{"formula": "isolated neutral Hf–Tl atom pair", "case": "lowest-energy spin-unrestricted solution found", "xc": "scalar-relativistic Hartree-Fock", "remark": "unlike r2SCAN's", "net number of unpaired electrons at 2 Å": 3, "net number of unpaired electrons at 2.2 Å": 5, "net number of unpaired electrons at 2.4 Å": 5}
{"formula": "isolated neutral Lu–Pb atom pair", "case": "lowest-energy spin-unrestricted solution found", "xc": "scalar-relativistic r2SCAN", "net number of unpaired electrons at 1 Å": 1, "net number of unpaired electrons at 1.1 Å": 1, "net number of unpaired electrons at 1.2 Å": 1, "net number of unpaired electrons at 1.3 Å": 1, "net number of unpaired electrons at 1.4 Å": 1, "net number of unpaired electrons at 1.5 Å": 1}